## Mn4FeIr3 in I4/mmm
DFT-HSE06 results
net magnetization: 2.64 Bohr magnetons per atom

## orthorhombic PbGd$_2$NiO$_5$ in Immm
DFT-HSE06 results
net magnetization: 1.78 Bohr magnetons per atom

## PuTl3 in Pm-3m, +4.5% biaxial strain in the (111) plane, other dimensions held
DFT-r2SCAN results
net magnetization: 0.00 Bohr magnetons per atom

## trigonal RuAl$_4$Ni$_5$ in P3m1, keeping the RuCo$_4$Ni$_5$ lattice
DFT-r2SCAN results
net magnetization: 0.25 Bohr magnetons per atom